DFT results

Q: What does HSE06 + spin-orbit coupling give for hexagonal CsMo3Se3 in P63/m?
A: The Seebeck coefficient S of the undoped material at room temperature is -1 uV/K, the Seebeck coefficient S of the undoped material at 600 K is -3 uV/K and the Seebeck coefficient S of the undoped material at 900 K is -4 uV/K.

Task: estimate the HSE06 + spin-orbit coupling result for orthorhombic BaPb in Cmcm.
Answer: intrinsic S_cc(300 K) -7 uV/K, intrinsic S_cc(600 K) -15 uV/K and intrinsic S_cc(900 K) -24 uV/K